First-principles data

We ran GLLB-SC on CaZn2O3 (space group P3m1, No. 156) (remark: doubtful) and found that its hole mass (harmonic mean over directions) is 1.356 m_e. When SrAg2S2 (space group I4/mmm, No. 139) is calculated with rMGGAC, the hole mass (harmonic mean over directions) is 0.668 m_e. When AuAl2S3I (space group Cm, No. 8) is calculated with DFT-LDA, the hole mass (harmonic mean over directions) is 1.212 m_e. We ran DFT (PBEsol) on γ-Ni2SiO4 (-1% [111] uniaxial strain) (remark: doubtful) and found that its hole mass (harmonic mean over directions) is 1.457 m_e. We ran DFT (PBEsol) on SnTiO3 (space group Amm2, No. 38) and found that its hole mass (harmonic mean over directions) is 0.435 m_e. We ran DFT-LDA on C5H12O4 (space group I-4) (at 6 GPa) and found that its hole mass (harmonic mean over directions) is 1.988 m_e. We ran DFT-LDA on Ca4Mg2As2BiSb (space group Cm, No. 8) (+1% [001] uniaxial strain) and found that its hole mass (harmonic mean over directions) is 0.352 m_e. When C18H10Cl2O2S2 (space group P-1) (at 0.5 GPa) is calculated with r²SCAN+D3(BJ) (remark: doubtful), the hole mass (harmonic mean over directions) is 4.948 m_e.